DFT results

With HSE06@PBE, we obtain for Sr2NCl [R-3m, No. 166] ((0001) in-plane biaxial strain of -1%) a theoretical minimum vertical band gap of 3.001 eV. With MACE-MPA-0 (machine-learned potential), we obtain for ZnMnSeS [P3m1, No. 156] ((0001) in-plane biaxial strain of +0.8%) a volume per atom of 23 Å^3/atom.